1. Ti2IrNiSi2 in Pmn21, -1.5% biaxial strain in the (100) plane: r²SCAN density of states within about 0.4 eV of the Fermi energy 0.603 states/eV per atom, strain-induced change in total energy 6.854 meV per atom, average in-plane stress (tensile positive) -5.170 GPa
2. Li2TiWO6 in P4/mmm: r²SCAN (remark: doubtful) hole conductivity effective mass (directional harmonic mean) 1.445 m0
3. Au1 Pd1 in R-3m, +0.8% biaxial strain in the (0001) plane: EAM (force field) strain-induced change in total energy 1.332 meV per atom, average in-plane stress (tensile positive) 1.653 GPa
4. Al1 In1 O3 in P6$_3$/mmc: PET-OMat-S (machine-learned potential) (remark: without LO-TO splitting) highest-frequency Γ mode without LO–TO splitting 743 cm-1